formula & space group & theory & total magnetic moment per atom [μ_B/atom] \\
\hline
rhombohedral TlOsF$_{6}$ & R$\bar{3}$ & r2SCAN meta-GGA & 0.00 \\